{"compound": "InGaSeTe", "system": "Bi substituting for Se in a sheet, 1 in 9", "method": "LDA", "remark": "doubtful", "work function [eV]": 5.7}
{"compound": "CdHg2ZnTe4", "space_group": "P-4m2", "system": "neutral Cd-on-Zn antisite, 32-atom cell, from the pure elements", "method": "r²SCAN", "energy of formation [eV]": 0.0}
{"compound": "Ra₂Na₃AgSi₂S₈", "space_group": "P2, no. 3", "method": "HSE", "50th-percentile optical transition energy [eV]": 7.609}
{"compound": "RbAuS₂ (100) surface", "space_group": "Cmcm, no. 63", "system": "5.7 Å film", "method": "HSE", "γ_surf [J/m2]": 0.2}
{"compound": "Rh₃Se₈", "space_group": "R3̄, no. 148", "system": "substitutional Ga impurity at the Rh site (GaRh), 1 in 9", "method": "r2SCAN+rVV10", "N(E) within ~0.4 eV of E_F [states/eV per atom]": 0.352}
{"compound": "K₂Pb₂AsSb", "space_group": "P3m1, no. 156", "system": "neutral Sb-on-Pb antisite defect (SbPb) (next to 3 Sb), 24-atom cell, from the pure elements", "method": "HSE", "remark": "doubtful: it includes the strain energy of another functional's geometry", "energy of formation [eV]": 0.5}
{"compound": "W", "space_group": "Im3̄m, no. 229", "system": "Ce on a lattice site (CeW), 1 in 32", "method": "MACE-MPA-0 (machine-learned potential)", "substitution energy [eV]": 2.6}
{"compound": "Ta2WCo9", "space_group": "P-3m1", "system": "(0001) surface, 12.4 Å film", "method": "GGA-PBEsol", "N(E) within ~0.2 eV of E_F [states/eV per atom]": 1.258}
{"compound": "Sc₂ZrGa₂ (100) surface", "space_group": "P4/mbm, no. 127", "system": "11.4 Å film", "method": "r2SCAN+SOC", "work function [eV]": 3.6}
{"compound": "VF₃", "space_group": "Pm3̄m, no. 221", "system": "neutral Cu interstitial (Cuᵢ), 32-atom cell", "method": "PBEsol+DMFT", "max. long-lived d moment (PM state) [μ_B]": 2.931, "largest instantaneous d-electron local moment [μ_B]": 2.999}
{"compound": "CaNiGa4", "space_group": "Pmma", "system": "Pt substituting for Ni, 1 in 4", "method": "HSE", "N(E) within ~0.4 eV of E_F [states/eV per atom]": 0.252}
{"compound": "Ba₄Sn₃O₁₀", "space_group": "I4/mmm, no. 139", "system": "substitutional Bi impurity at the Sn site (BiSn) (site 1 of 2), 1 in 6", "method": "TPSSh", "remark": "doubtful", "calculated widest band gap in the vicinity of the Fermi level [eV]": 0.638, "total spin magnetic moment of the cell [μ_B]": 0.500, "max. atomic spin moment m_s [μ_B]": 0.120}